## monoclinic ZrO2 (P21/c), Cl on O's site next to Ga on Zr's site, charge -1, spin 1/2, on the O site with 3 Zr at a mean 2.09 Å, about C1 symmetry, nucleus: Zr with 7 O at 2.03 to 2.32 Å, 3.97 Å from the atom with the most spin
hybrid DFT (HSE06) results
remark: hardly checked against measurements for such a metal; this charge is never the stable one; much of the isotropic part may be the PAW potential's error; the isotropic part is numerically unsure by about 3 MHz; the orbital term is left out, and may be large; the isotropic part lacks core polarization
a_iso(⁹¹Zr): 5.28 MHz